First-principles data

Fe3B (triiron boride) (P4_2/n); r2SCAN; largest atomic magnetic moment 2.67 μB; magnetization 2.14 T; magnitude of the spin polarisation P at the Fermi energy 25 %; E(lowest non-FM order) − E(FM) 162 meV per magnetic atom [measured: Fe3B (tetragonal, I-4): saturation magnetisation = 1.61 T (298 K)]
Mn2WO7 (Cc); r2SCAN+U+rVV10; net magnetization 0.0 Bohr magnetons per atom
Sc2SnTe5 (I4/mmm); r2SCAN+rVV10; mass density 6.03 g/cc; ΔE vs. competing phases 226 meV atom⁻¹; E_coh per atom 3.80 eV/atom; DOS at the Fermi level 0.49 per eV per atom
Ti4Ru3Cu3 (R-3m); r2SCAN; cell volume per atom 15 Å3/atom
Li2InAlTe4 (I-4), light: 450, lifetime: 1, gap: G0W0, bands: semilocal; AMSET (on r2SCAN's bands); μn in the cell 46.3 cm² V⁻¹ s⁻¹; hole drift mobility in the PV cell 32.0 cm² V⁻¹ s⁻¹
LiNO3 (P6122); HSE06; computed band gap 5.7 eV
AgCuI2 (I-42d), (112) slab; r2SCAN+rVV10; surface energy per unit area 0.2 J/m^2
Zn3Si7P6 (P-42m); LAK; mass density 3.04 g/cc; ΔE vs. competing phases 28 meV atom⁻¹